DFT results

Compound & Symmetry & System & Functional & Calculated band gap [eV] \\
\hline
strontium calcium oxide (Sr3CaO12) & C2 & +1.8% shear strain between [010] and [001] & HSE06 & 4.53 \\
TiNbNiAl5 & P2 & - & HSE06 & 0.00 \\